Calculated properties

MnRhPtAl in F-43m | GGA-PBEsol | computed energy gap: 0.00 eV
(100)-oriented Fe₂PtNi surface in I-4m2, film thickness 7.3 Å | vdW-DF2 | E_vac − EF: 4.44 eV
Ba₂SrAl₂As₄ in C2/m | HSE06 | shortest interatomic distance d_min: 2.407 Å
HgZnS₂ in Pm, neutral Vac_S defect (site 2 of 6), 24-atom supercell, referenced to the pure elements | WC | formation energy E_f: 2.16 eV